formula; case; method; remark; precursor-state adsorption energy before reaction (negative = bound) [eV]; energy of reaction from isolated reactants to isolated products, at the best site identified [eV]
α-cristobalite SiO2(101) terminated by 4.9 non-geminal single silanol groups per nm²; "reaction O-SiMe3* + Zr(NMe2)4 → O-Zr(NMe2)3* + SiMe3(NMe2) (inhibitor's displacement; following O-H* + SiMe3(NMe2) → O-SiMe3* + HNMe2; the grafted Si is bonded to one O of the surface), slab model with a 1.63 nm² lateral cell"; ωB97M-V//r²SCAN+rVV10; not checked against measurements; -1.03; -0.91